DFT-LDA gives InZn$_2$NO$_2$ (space group Cmc2$_1$) (remark: doubtful: it includes the strain energy of another functional's geometry) an enthalpy of formation of -1.18 eV/atom.

HSE gives Cd$_2$CaSr (space group Fm-3m) an elastic tensor component C$_{44}$ of 23.77 GPa, a Hill-averaged Poisson ratio of 0.237, a longitudinal sound speed in the polycrystalline material of 3.297 km s⁻¹, a transverse wave speed c$_T$ in a polycrystalline solid of 1.936 km s⁻¹ and an elastic Debye temperature θ$_D$ of 202.5 K.

SevenNet-l3i5 (machine-learned potential) gives RbCsHOCl (space group P1) a cell volume per atom of 30.0 A^3/atom.

HSE12 gives rhombohedral bismuth (+1.6% (11-20) biaxial strain) a min. optical phonon freq. at Γ (imag. as negative) of 96.96 cm^-1.